Simulation summary

Task: estimate the LDA result for Ba3Hf3Sb5P (Cm) (remark: doubtful: it includes the strain energy of another functional's geometry).
Answer: mixing enthalpy with respect to R-3m BaHfP2 and R-3m BaHfSb2 14.29 meV/atom